Formula  Symmetry  Case  Theory  Remark  Result
α-alumina  -  H–Zr defect pair (H_i–Zr_Al), in its lowest form at each charge  DD-r2SCAN  not checked against measurements  V_rel (q = -1, EF = VBM) 15.8 Å3; ΔV_rel (q = -1, EF = EC) 7.8 Å3
amorphous In-Ga-Zn oxide (In:Ga:Zn = 2:1:1)  -  O atom (bonded to 1 In, 1 Ga and 1 Zn at 1.88 to 2.19 Å), defect-free, quenched sample 8  HSE06 on r2SCAN geometries  such values missed their lab check; a learned potential made the glass  electric quadrupole coupling constant C_Q of the O-17 nucleus 4.18 MHz
HZO  Pc, monoclinic  Si–La defect pair (Si_Hf–La_Hf), polar orthorhombic phase, Hf and Zr in alternate (001) planes, charge 0, spin 1/2, about C1 symmetry, nucleus: Zr with 7 O at 2.06 to 2.33 Å, 2.17 Å from the atom with the most spin  hybrid DFT (HSE06)  a lower, rearranged state exists; the isotropic part is numerically unsure by about 3 MHz; the isotropic part lacks core polarization  isotropic component of the ⁹¹Zr hyperfine tensor -0.07 MHz
zircon (ZrSiO4)  -  O vacancy, charge +1, spin 1/2, about Cs symmetry, nucleus: O with 1 Si at 1.63 Å and 2 Zr at 2.16 to 2.23 Å, 3.51 Å from the atom with the most spin, mean of 2 alike  hybrid DFT (HSE06)  this charge is never the stable one  principal component of A(¹⁷O) with the smallest absolute value -2.66 MHz; intermediate-magnitude principal value of the ¹⁷O hyperfine tensor -2.76 MHz; ¹⁷O A-tensor eigenvalue of largest magnitude -9.84 MHz; core-polarisation term of the isotropic ¹⁷O HFCC 1.71 MHz
carbon  Fd-3m, cubic  substitutional Re, charge +1, 2 unpaired electrons, no free-carrier scattering  PBEsol (partly with r2SCAN force constants) + T-matrix and Boltzmann transport  the same calculation in r2SCAN missed its lab check on dopants that give free carriers; leaves out scattering by the defect's spin or reorientation; from a small supercell, whose images affect the defect strongly  critical defect density nc for a 10% loss of lattice thermal conductivity (LTC) at 300 K 1.2e+18 per cm³; critical defect density nc for a 50% loss of lattice thermal conductivity (LTC) at 300 K 1.5e+19 per cm³
Si-site vacancy close to the SiO2/Si0.75Ge0.25(001) interface with relaxed Si0.75Ge0.25  -  3.8 Å into the Si0.75Ge0.25 from interface 1, at a site bonded to 1 Ge + 3 Si  hybrid DFT (HSE06)  one site in one model; one charge is only metastable; includes a wider rearrangement of the stack; the carrier is trapped on other atoms nearby; its rebonding leaves an atom further out short of a bond; the defect moves or rebonds away from this site; this method missed its lab check; includes rebonding  ΔQ (0/-2) 32.0 amu^½ Å
tetragonal hafnium oxide  -  substitutional Rh impurity at the Hf site  r2SCAN with HSE06 band edges  less sure for a partly filled d or f shell; the host's gap may be too narrow  (0/−1) thermodynamic transition level above the valence band edge 2.61 eV; (0/−1) thermodynamic transition level below the conduction band edge 3.76 eV
reaction AlH(CH3)2* → Al(CH3)2* + H* on Al-terminated γ-TiAl(110) precovered with 8.8 Cl per nm²  -  1.37 nm² cell  harmonic transition-state theory on rev-vdW-DF2  this method missed its lab check on clean surfaces' barriers; the layer has a lower arrangement that the search missed; the surface itself rearranges; counts from the reactant's rearranged layer; the top may be too high, as its layer is in a higher form than the reactant's; the search may have missed a lower arrangement of the layer; may include a further rebuilding of the surface; the layer is metastable; any barrier to entering the layer is left out  log10(reaction probability per collision from the gas) at 300 °C, site blocking by the layer ignored 0.0
nitrogen on oxygen's site with extra fluorine near the interface of amorphous SiO2 on amorphous InGaZnO4, model 2  -  1.5 Å into the amorphous InGaZnO4 from interface 1  hybrid DFT (HSE06)  one site in one model; the glass itself may hold the carrier; includes a wider rearrangement of the stack; this method missed its lab check  ε(0/-1) − E_VBM, a-InGaZnO4 2.54 eV
fluorinated anatase TiO2 (101) slab with 10.3 F atoms per square nanometre  -  reaction Ti* + 4 F* + 4 HNMe2(g) → Ti vacancy + Ti(NMe2)4(g) + 4 HF(g) at a top Ti atom (originally bonded to 4 O and 2 F), 1.16 nm² cell  RPBE//r2SCAN+rVV10  r2SCAN+rVV10 missed its lab check on which materials etch  overall reaction energy, normalised to the number of atoms removed 5.82 eV
Nb_Ge-doped rutile-type GeO2 (P42/mnm) at 2.08% Ge-site occupancy (7.5×10^20 cm^-3)  -  periodic array of neutral dopants, at the undoped r2SCAN lattice, no spin-orbit coupling  TASK on r2SCAN geometries  not checked against measurements  computed average energy of the spin-majority Nb d gap state, referenced to the valence-band maximum 2.74 eV; computed Ed,min − EV for the majority-spin Nb d level in the gap 2.73 eV; computed top of the majority-spin Nb d level in the gap above the valence band edge 2.74 eV; occupation of the in-gap Nb d level in the majority-spin channel 100 %; niobium share of the majority-spin Nb d band in the band gap 80 %
Al(iPr-amd)(CH3)2 adsorbed on Al-terminated Ni2Al3(10-11)  -  iPr-amd: N,N'-diisopropylacetamidinate  rev-vdW-DF2  some starts fell apart, so it may be short-lived  shortest C–Al bond length between adsorbate and surface 2.07 Å; shortest N–Al bond length between adsorbate and surface 2.04 Å; longest intra-adsorbate Al-C bond length 2.47 Å; max. C-C bond length (adsorbate) 1.53 Å; aluminum–nitrogen bond length in the adsorbate 1.98 Å; longest intra-adsorbate C-N bond length 1.58 Å